Within PET-OMat-S (machine-learned potential), the (11-20) surface of Al6CuNi2Pt (space group No. 156) (4.1-Å-thick slab) is found to have a surface energy per unit area of 1.4 J/m^2.
The (010) surface of Mg2O3Zn (space group No. 71) (4.2-Å-thick slab) was studied in DFT-LDA (remark: doubtful: it includes the strain energy of another functional's geometry), where its surface energy per unit area equals 1.2 J/m^2.
The (110) surface of niobium monoxide (NbO) (space group No. 221) (4.0-Å-thick slab) was studied in DFT (PBE) (remark: doubtful: it includes the strain energy of another functional's geometry), where its surface energy per unit area equals 2.6 J/m^2.
Within DFT (PBE), the (001) surface of Ni2Pt (space group No. 71) (3.9-Å-thick slab) (remark: doubtful: it includes the strain energy of another functional's geometry) is found to have a surface energy per unit area of 2.4 J/m^2.
The (11-20) surface of BiCu (space group No. 194) (11.1-Å-thick slab) was studied in WC, where its surface energy per unit area equals 0.9 J/m^2.
The (100) surface of N2NaYZn (space group No. 107) (7.1-Å-thick slab) was studied in DFT (PBE), where its surface energy per unit area equals 1.0 J/m^2.
Within rigid-ion Morse (force field), the (010) surface of Mg3Zn2O5 (space group Immm) (8.5 Å film) is found to have a surface energy per unit area of 1.1 J/m^2.
The (100) surface of α-cristobalite silicon dioxide (space group No. 92) (12.7-Å-thick slab) was studied in non-SCC DFTB (tight binding), where its surface energy per unit area equals 1.1 J/m^2. In experiments on SiO2 (phase not stated), the mean surface energy is 0.2577 J/m² (powder, filler surface in air, sum of dispersion and polar components, gravimetric wetting measurement).
The (010) surface of α-PbO2-type germanium oxide (10.8-Å-thick slab) was studied in SevenNet-0 (machine-learned potential), where its surface energy per unit area equals 1.2 J/m^2.
The (11-20) surface of Sn2GeSeTe2 (space group P3m1) (6.4 Å film) was studied in MACE-MPA-0 (machine-learned potential), where its surface energy per unit area equals 0.3 J/m^2.
Within DFT (PBEsol), the (111) surface of cuprite dicopper oxide (9.8-Å-thick slab) is found to have a surface energy per unit area of 0.9 J/m^2.
Within optB88-vdW, the (100) surface of CoPdGe (space group P4/nmm) (3.6 Å film) (remark: doubtful: it includes the strain energy of another functional's geometry) is found to have a surface energy per unit area of 1.6 J/m^2.
The (11-20) surface of CGe4Si3 (space group No. 160) (9.4-Å-thick slab) was studied in DFT (r2SCAN), where its surface energy per unit area equals 0.8 J/m^2.
Within DFT (PBE), the (111) surface of antifluorite dipotassium sulfide (4.2-Å-thick slab) (remark: doubtful: it includes the strain energy of another functional's geometry) is found to have a surface energy per unit area of 0.2 J/m^2.
The (001) surface of RuCo6 (space group C2/m) (5.5 Å film) was studied in PET-OMat-S (machine-learned potential), where its surface energy per unit area equals 2.7 J/m^2.
Within RPBE+D3, the (110) surface of α-potassium tetrahydroborate (space group No. 216) (9.5-Å-thick slab) is found to have a surface energy per unit area of 0.3 J/m^2.
Within SevenNet-0 (machine-learned potential), the (110) surface of AlCoCuTi (space group No. 99) (6.0-Å-thick slab) is found to have a surface energy per unit area of 1.5 J/m^2.
The (10-10) surface of wurtzite boron phosphide (5.5-Å-thick slab) was studied in DFT (PBE) (remark: doubtful: it includes the strain energy of another functional's geometry), where its surface energy per unit area equals 1.5 J/m^2.
The (11-20) surface of silicon carbide (SiC) (space group No. 187) (9.3-Å-thick slab) was studied in vdW-DF (remark: doubtful: it includes the strain energy of another functional's geometry), where its surface energy per unit area equals 1.9 J/m^2. Experimentally, SiC (phase not stated) has a mean surface energy of 2.8 J/m² (ceramic).
The (001) surface of MnP-type NiSi (space group Pnma) (11.2 Å film) was studied in DFT-LDA (remark: doubtful: it includes the strain energy of another functional's geometry), where its surface energy per unit area equals 2.2 J/m^2.
Within DFT (r2SCAN), the (100) surface of D022 tantalum trialuminide (3.8-Å-thick slab) is found to have a surface energy per unit area of 2.2 J/m^2.
Within RPBE, the (100) surface of NbO4Ti (space group No. 119) (7.8-Å-thick slab) (remark: doubtful: it includes the strain energy of another functional's geometry) is found to have a surface energy per unit area of 0.4 J/m^2.
The (001) surface of Pb3Se2Te (space group No. 71) (19.8-Å-thick slab) was studied in DFT-LDA (remark: doubtful: it includes the strain energy of another functional's geometry), where its surface energy per unit area equals 0.5 J/m^2.
The (110) surface of niobium iron antimonide half-Heusler (10.4-Å-thick slab) was studied in PET-OMat-S (machine-learned potential), where its surface energy per unit area equals 1.7 J/m^2.